harmonic transition-state theory on rev-vdW-DF2 run on reaction Ta(NH2)(Cp)* + H* → Ta(NH2)* + CpH* on N-terminated ε-TaN(10-11) (remark: this method missed its lab check on barriers; the surface itself rearranges; a much lower path may exist; the path's real top is probably higher; only an estimate, as no saddle converged) finished: log10 of the forward rate constant in s⁻¹ (200 °C, per site at unit coverages) = -22.8, log10 of the forward rate constant in s⁻¹ (300 °C, per site at unit coverages) = -16.5, log10 of the forward rate constant in s⁻¹ (400 °C, per site at unit coverages) = -12.0, log10 of the backward rate constant in s⁻¹ (300 °C, per site at unit coverages) = -3.0
harmonic transition-state theory on RPBE//rev-vdW-DF2 run on the reaction N2H4* + I* → NH2NH* + HI* on Mo(321) precovered with 5.4 I per nm², 1.11 nm² cell (remark: the layer rearranges into a higher form than its reference, and a lower one may exist) finished: log10 of the forward rate constant in s⁻¹ (200 °C, per site at unit coverages) = 4.4, log10 of the forward rate constant in s⁻¹ (300 °C, per site at unit coverages) = 5.9, log10 of the forward rate constant in s⁻¹ (400 °C, per site at unit coverages) = 7.1, log10 of the backward rate constant in s⁻¹ (300 °C, per site at unit coverages) = 8.6
harmonic transition-state theory on r2SCAN+rVV10//rev-vdW-DF2 run on reaction Ir(EtCp)(cod)* + O* → Ir(EtCp)* + cyclo[CH(O)CH2CH2CHCHCH2CH2CH]* on Ir(211) precovered with 7.7 O per nm², 1.82 nm² cell, cod: 1,5-cyclooctadiene (remark: the same calculation in rev-vdW-DF2 missed its lab check on clean surfaces' barriers; the path may rise further; only an estimate, as no saddle converged; may be too fast, as any rise to the separated fragments isn't counted; further bonds break past the saddle) finished: log10 of the forward rate constant in s⁻¹ (200 °C, per site at unit coverages) = -18.7, log10 of the forward rate constant in s⁻¹ (300 °C, per site at unit coverages) = -12.8, log10 of the forward rate constant in s⁻¹ (400 °C, per site at unit coverages) = -8.6
harmonic transition-state theory on r2SCAN+rVV10//rev-vdW-DF2 run on dissociation step *CCHCHCHCCC → *CCHCHCHC + *C2 on the (110) facet of RuAl terminated by both Al and Ru (remark: the same calculation in rev-vdW-DF2 missed its lab check on barriers; the slab's lower magnetic state isn't used) finished: log10 of the forward rate constant in s⁻¹ (200 °C) = 6.3, log10 of the forward rate constant in s⁻¹ (300 °C) = 7.5, log10 of the forward rate constant in s⁻¹ (400 °C) = 8.3, log10 of the backward rate constant in s⁻¹ (300 °C, per site at unit coverages) = 4.1
harmonic transition-state theory on optB88-vdW//rev-vdW-DF2 run on dissociation of adsorbed HfH(NH) into adsorbed Hf(NH) and H on the Hf/N-terminated HfN(100) surface (remark: the same calculation in rev-vdW-DF2 missed its lab check on barriers) finished: log10 of the forward rate constant in s⁻¹ (200 °C) = 2.9, log10 of the forward rate constant in s⁻¹ (300 °C) = 4.8, log10 of the forward rate constant in s⁻¹ (400 °C) = 6.1, log10 of the backward rate constant in s⁻¹ (300 °C, per site at unit coverages) = 10.4
harmonic transition-state theory on RPBE//rev-vdW-DF2 run on SiH3N(CH3)2* dissociation to SiH2N(CH3)2* + H* on the (111) face of Si-terminated CoSi2 carrying 3.6 N(CH3)2 per nm², cell cross-section 1.12 nm^2 (remark: may be too fast, as any rise to the separated fragments isn't counted; the reactant is unbound in this method, so this means little) finished: log10 of the forward rate constant in s⁻¹ (200 °C) = -0.6, log10 of the forward rate constant in s⁻¹ (300 °C) = 1.5, log10 of the forward rate constant in s⁻¹ (400 °C) = 3.0
harmonic transition-state theory on r2SCAN+rVV10//rev-vdW-DF2 run on the reaction CH3CHCH3* → CH3CHCH2* + H* on N/Ti-terminated TiN(100) (remark: the same calculation in rev-vdW-DF2 missed its lab check on barriers) finished: log10 of the forward rate constant in s⁻¹ (200 °C) = 0.3, log10 of the forward rate constant in s⁻¹ (300 °C) = 2.6, log10 of the forward rate constant in s⁻¹ (400 °C) = 4.2, log10 of the backward rate constant in s⁻¹ (300 °C, per site at unit coverages) = 7.8
harmonic transition-state theory on optB88-vdW//rev-vdW-DF2 run on the reaction Ru(PhEt)(chd)* → Ru(PhEt)* + chd* on Ru(10-15) precovered with 11.8 H per nm², 1.69 nm² cell, PhEt: ethylbenzene, chd: 1,3-cyclohexadiene (remark: the same calculation in rev-vdW-DF2 missed its lab check on clean surfaces' barriers; an adsorbate's ring lies on the surface, and has nearly left its metal; the barrier may be far too high, as the top wasn't joined to the reactant; no saddle, as the path falls straight to the products; may be too fast, as any rise to the separated fragments isn't counted) finished: log10 of the forward rate constant in s⁻¹ (200 °C) = 6.2, log10 of the forward rate constant in s⁻¹ (300 °C) = 7.5, log10 of the forward rate constant in s⁻¹ (400 °C) = 8.4